{"formula": "Cu9AlIn2", "sg": "Immm, orthorhombic", "xc": "vdW-DF3-opt2", "remark": "doubtful: it includes the strain energy of another functional's geometry", "energy of mixing from Cu3Al and Cu3In in the Fm-3m structure [meV/atom]": -2.168}